Calculated properties

| compound | space group | functional | incompressibility [GPa] | observed |
|---|---|---|---|---|
| Sc2GaTe | R-3m, no. 166 | r2SCAN+rVV10 | 71 | - |
| Ga2AlAsTe3 | Pc | r2SCAN+rVV10 | 44 | - |
| HfSiSe (hafnium silicon selenide) | P4/nmm, no. 129 | r2SCAN+rVV10 | 110 | - |
| HgGeTe | Pnma, no. 62 | r2SCAN+rVV10 | 41 | - |
| rock-salt indium(III) antimonide | - | r2SCAN+rVV10 | 59 | InSb (F-43m): bulk modulus = 48.31 GPa |
| GdAu | Pm-3m, no. 221 | r²SCAN | 89 | - |
| LaYCu3 | Cmcm, no. 63 | r²SCAN | 54 | - |
| Pr3Si6N11 | P4bm | r2SCAN+rVV10 | 164 | - |